DFT results

formula; space group; case; functional; remark; Voronoi atomic spin population ρ [electrons]
monoclinic HfO2; P21/c; Ca on Hf's site next to F on O's site, charge 0, spin 1/2, on the O site with 3 Hf at a mean 2.08 Å, about C1 symmetry, nucleus: Ca with 1 F at 2.23 Å and 6 O at 2.25 to 2.38 Å, part of the defect, 2.35 Å from the atom with the most spin; PBEsol on HSE06 geometries; this charge is never the stable one; 0.015
diamond cubic silicon; Fd-3m; interstitial Co neighboring substitutional Zn, charge 0, spin 1/2, about Cs symmetry, nucleus: Zn with 4 Si at 2.29 to 2.60 Å and 1 Co at 2.40 Å, part of the defect, 2.4 Å from the atom with the most spin; DD-PBE0 on HSE06 geometries; "the ground state is unsure; may be spin-contaminated"; -0.006